| compound | case | method | remark | Hf 4f7/2 binding energy (referenced to the vacuum level of the adsorbate-free surface, calibrated to one measured line) [eV] |
|---|---|---|---|---|
| HfO2 (amorphous, 6.7 surface F per nm²) | surface Hf atom (bonded to 5 O and F, and to N of the adsorbate; 3.3 Å below the adsorbate-free surface's top heavy atom) beside intact adsorbed HfCp(NMe2)3, coverage 0.84 per nm² | r2SCAN ΔSCF on r2SCAN+rVV10 geometries | its lab check passed, but had no case like this; one small patch, and a learned potential made the glass; the surface is metastable, as it has a lower form; its calibration, in a metal, may not carry over; less sure for a transition metal in a compound | 22.25 |